Simulation summary

melt-quenched amorphous InGaZnO<sub>4</sub> (quench rate 270 K/ps), H atom (neighbours Zn at 1.63 Å (which has 3 O), Zn at 2.13 Å (3 O), In at 2.16 Å (5 O); nearest O at 2.63 and 2.78 Å) at an O vacancy holding one H (charge 0; as H on metal; the missing O was bonded to 1 In, 1 Ga and 2 Zn; nearest metals Zn at 1.7 Å, In at 2.1 Å, Ga at 2.3 Å, Zn at 2.4 Å and In at 3.4 Å)
functional: LAK on r²SCAN geometries
remark: a learned potential made the glass; it may ionize in a larger cell; this form is never the stable one in HSE06
s-projected atomic spin population (PAW sphere): 0.031 electrons

amorphous In-Ga oxide (In:Ga = 1:5), Ga atom (neighbours O at 1.84, 1.87, 1.90 and 1.98 Å; nearest metal In at 2.96 Å; 4.84 Å from the defect) at an O vacancy holding one H (charge 0; as H on metal; the missing O was bonded to 3 Ga; nearest metals Ga at 1.6 Å, Ga at 1.9 Å, Ga at 2.3 Å, Ga at 3.4 Å and Ga at 3.6 Å)
functional: DFT (r2SCAN)
remark: a learned potential made the glass; this form is never the stable one in HSE06
s-projected atomic spin population (PAW sphere): 0.005 electrons
p spin population ρ<sub>p</sub> inside the atom's PAW sphere: 0.005 electrons
on-site d spin population (PAW sphere): 0.005 electrons

amorphous Ga<sub>2</sub>O<sub>3</sub> (a-Ga<sub>2</sub>O<sub>3</sub>), Ga atom (neighbours O at 1.90, 1.94, 1.95, 1.97, 1.99 and 2.21 Å; nearest metal Ga at 2.94 Å; 4.88 Å from the defect) at an O vacancy (charge +1; the missing O was bonded to 3 Ga; nearest metals Ga at 1.9 Å, Ga at 2.0 Å, Ga at 2.2 Å, Ga at 3.1 Å and Ga at 3.3 Å)
functional: LAK on r²SCAN geometries
remark: a learned potential made the glass; this form is never the stable one in HSE06
s-projected atomic spin population (PAW sphere): 0.003 electrons
p spin population ρ<sub>p</sub> inside the atom's PAW sphere: 0.002 electrons
on-site d spin population (PAW sphere): 0.001 electrons

amorphous multicomponent oxide with In, Ga and Zn cations in a mole ratio of 1:1:2, In atom (neighbours O at 2.09, 2.11, 2.17, 2.20 and 2.23 Å; nearest metal In at 3.06 Å; 4.45 Å from the defect) at an O vacancy (charge +1; the missing O was bonded to 2 In and 2 Zn; nearest metals Zn at 2.0 Å, In at 2.1 Å, In at 2.3 Å, Zn at 2.5 Å and In at 3.2 Å)
functional: HSE06 on r²SCAN geometries
remark: a learned potential made the glass; this form is never the stable one in HSE06
s-projected atomic spin population (PAW sphere): 0.005 electrons
p spin population ρ<sub>p</sub> inside the atom's PAW sphere: 0.002 electrons
on-site d spin population (PAW sphere): 0.000 electrons